Simulation summary

1. (110)-oriented ULaAs2 surface (P4/mmm, no. 123), 11.8 Å thick: DFT-PBEsol vacuum work function 3.42 eV
2. MnZnY2O6 (C2/m, no. 12): DFT-PBEsol largest local spin magnetic moment μ_spin 2.504 μ_B
3. Fe5Co4Ni (P4/m), neutral Fe vacancy (next to 8 Co), 30-atom cell: PBEsol+DMFT long-time d-shell moment in the paramagnet (maximum over sites) 2.343 μ_B, largest unscreened (instantaneous) d-shell local moment 2.631 μ_B
4. (110)-oriented PdPtSc2 surface (Fm-3m, no. 225), 6.9 Å thick: DFT-PBEsol E_surf 1.35 J m-2
5. (11-20)-oriented PtBa2 surface (R-3m, no. 166), 13.5 Å thick: TM (remark: doubtful: it includes the strain energy of another functional's geometry) E_surf 0.59 J m-2
6. B2 RuV (Pm-3m, no. 221), hafnium incorporated on the ruthenium sublattice (Hf_Ru), with 12.5% hafnium: DFT-PBEsol density of states within about 0.4 eV of the Fermi energy 1.287 states/eV per atom
7. (0001)-oriented Ni3PtCo2 surface (R-3m, no. 166), 18.5 Å thick: PET-OMat-S (machine-learned potential) E_surf 1.60 J m-2
8. SrZrO3 (Pnma), Bi substituting for Sr, 1 in 8: PBE0 computed widest gap in the density of states around EF 3.023 eV, computed gap between the highest occupied and lowest unoccupied levels 2.479 eV, M_tot per cell 1 μ_B
9. (11-20)-oriented Hf4C2AsSe surface (P-6m2, no. 187), 5.1 Å thick: DFT-PBEsol density of states within about 0.2 eV of the Fermi energy 0.599 states/eV per atom
10. V3HfC4 (R-3m, no. 166), neutral antisite hafnium on the vanadium sublattice (Hf_V) (site 1 of 2), 32-atom supercell: DFT (r2SCAN) average outward relaxation of the first-neighbor shell around the defect 0.086 Å, maximum atomic displacement in the host lattice 0.113 Å
11. Pt3Hf5 (P63/mcm, no. 193), neutral antisite hafnium on the platinum sublattice (Hf_Pt), 32-atom supercell: DFT-PBEsol density of states within about 0.4 eV of the Fermi energy 0.890 states/eV per atom
12. TiZrMg2O6 (R3, no. 146): DFT (r2SCAN) E_f -3.35 eV per atom